Computed values

zinc-blende SiC, sodium on the silicon site, neutral, 3 unpaired electrons, 1e20 defects/cm³ | r2SCAN + T-matrix and Boltzmann transport (remark: this method missed its lab check; leaves out scattering by the defect's spin or reorientation; may not be converged in the phonon mesh; the change in the bonds probably reaches beyond the atoms calculated) | lattice thermal conductivity at 300 K (with only the defect's mass change) 490 W/(m K) | lattice thermal conductivity at 300 K (with only the defect's force-constant change) 220 W/(m K)